First-principles data

Formula & System & Method & Remark & Result \\
\hline
OH-terminated amorphous HfO2 (6.7 OH nm⁻²) & reaction O-H* + HfCpCl3 → O-HfCl3* + CpH (HfCpCl3 = trichloro(cyclopentadienyl)hafnium) at a full inhibitor layer of acetylacetone (enol) (bound by Hacac + OH* → C5H7O2* + H2O; 3.3 per nm²), slab cell with a surface area of 1.19 nm² & optB88-vdW//r²SCAN+rVV10 & not checked against measurements; a surface atom is drawn up, over an unknown barrier; an unconfirmed saddle; one patch of a glass that a learned potential made & ΔE‡ relative to the separated reactants 1.40 eV; transition-state destabilization by the inhibitor (positive if raised), inhibited minus uninhibited surface at their respective best sites 2.57 eV \\
clean (0001) facet of Ru & MoO2Cl2 adsorbed on a full inhibitor layer of butanal (bound by butanal → C4H7O* + ½ H2; 3.8 per nm²), lateral cell area 1.57 nm², under 10 Pa of gas & transition-state theory on optB88-vdW//r²SCAN+rVV10 & not checked against measurements; with estimated vibrations & log10 of the equilibrium fractional coverage of the molecular (non-dissociated) precursor state at 400 °C, ignoring its reactions -3.1 \\
pristine TiN(100) & RuO4 adsorbed on a full inhibitor layer of octylphosphonic acid (bound by OctPO3H2 → PC8H18O3* + ½ H2; 5.0 per nm²), slab cell with a surface area of 1.78 nm² & transition-state theory on optB88-vdW//r²SCAN+rVV10 & not checked against measurements; its electronic state is in doubt; with estimated vibrations & Arrhenius desorption activation energy of the intact molecule at 250 °C 4.25 eV; log10 k_des (k_des in s⁻¹) for desorption of the intact molecule at 150 °C -32.9; log10 k_des (k_des in s⁻¹) for desorption of the intact molecule at 250 °C -23.2; log10 k_des (k_des in s⁻¹) for desorption of the intact molecule at 350 °C -16.6 \\
clean (110) facet of Cu & MoCl5 adsorbed on a full inhibitor layer of aniline (bound by aniline → C6H6N* + ½ H2; 3.7 per nm²), slab cell with a surface area of 1.08 nm² & transition-state theory on rev-vdW-DF2//r²SCAN+rVV10 & not checked against measurements; each molecule is taken to wait as the bound ion; it binds more strongly between the inhibitors; the adsorbed precursor is ionized, so this holds only at about one per cell; with estimated vibrations & Arrhenius desorption activation energy of the intact molecule at 400 °C 1.02 eV; log10 k_des (k_des in s⁻¹) for desorption of the intact molecule at 250 °C 7.0; log10 k_des (k_des in s⁻¹) for desorption of the intact molecule at 400 °C 9.2; log10 k_des (k_des in s⁻¹) for desorption of the intact molecule at 550 °C 10.6 \\
clean (110) facet of W & reaction SiH2(NEt2)2 → SiH2(NEt2)* + NEt2* (SiH2(NEt2)2 = bis(diethylamino)silane) at a full inhibitor layer of aniline (bound by aniline → C6H6N* + ½ H2; 2.7 per nm²), lateral cell area 1.48 nm², under 10 Pa of gas & transition-state theory on optB88-vdW//r²SCAN+rVV10 & not checked against measurements; the inhibitors move aside, over an unknown barrier; with estimated vibrations & log10 of the rate constant from the adsorbed state in s⁻¹ at 250 °C -14.4 \\
α-cristobalite SiO2(101) with 4.9 NH2 per nm² & reaction Ru(tmm)(CO)3 → Ru(tmm)(CO)2* + CO (Ru(tmm)(CO)3 = tricarbonyl(trimethylenemethane)ruthenium), 1.63 nm² cell, gas at 10 Pa & transition-state theory on rev-vdW-DF2//r²SCAN+rVV10 & this method missed its lab check on sticking probabilities; a lower path may exist; the slab has a lower form; the surface is metastable, as it has a lower form & Arrhenius activation energy Ea with the adsorbed state as initial state, T = 250 °C 1.55 eV; log10 of the rate constant from the adsorbed state in s⁻¹ at 250 °C -1.9; log10(k_rev/s⁻¹) at 250 °C 6.4; log10 of the reaction probability per surface collision at 250 °C -15.4 \\
clean a-Al2O3 surface & reaction Ru(dmbd)(CO)3 → RuC9H10O3* (in which its C bonds to the surface's O; Ru(dmbd)(CO)3 = tricarbonyl(2,3-dimethylbutadiene)ruthenium), slab cell with a surface area of 1.11 nm² & r²SCAN+rVV10 & not checked against measurements; one patch of a glass that a learned potential made & reaction energy with the products still adsorbed, referenced to the separated reactants -1.37 eV \\
clean (110) facet of Mo & MoCl5 adsorbed on a full inhibitor layer of iodoethane (bound by EtI → C2H5* + I*; 2.6 per nm²), less one molecule per cell,, slab cell with a surface area of 1.54 nm² & optB88-vdW//r²SCAN+rVV10 & not checked against measurements; the inhibitors move aside, over an unknown barrier & energy of molecular adsorption, with negative values meaning bound -4.62 eV \\
a-Si3N4 slab terminated by NH2 (4.3 nm⁻²) and NH (4.3 nm⁻²) & reaction [C5H7O2]* + Ru(C6H6)(chd) → [C5H7O2]Ru(C6H6)* + chd (Ru(C6H6)(chd) = (benzene)(1,3-cyclohexadiene)ruthenium) at a full inhibitor layer of acetylacetone (enol) (bound by Hacac + NH2* → C5H7O2* + NH3; 3.4 per nm²), lateral cell area 1.16 nm², under 10 Pa of gas & transition-state theory on optB88-vdW//r²SCAN+rVV10 & not checked against measurements; from a constrained structure, not a true saddle; its edge-sharing tetrahedra may be unusually reactive; one patch of a glass that a learned potential made; the products lie above the transition state; the slab has a lower form; with estimated vibrations & log10(r_net / s⁻¹) per site at 150 °C, competing reactions neglected -26.1; log10(r_net / s⁻¹) per site at 250 °C, competing reactions neglected -20.4; log10(r_net / s⁻¹) per site at 350 °C, competing reactions neglected -16.6 \\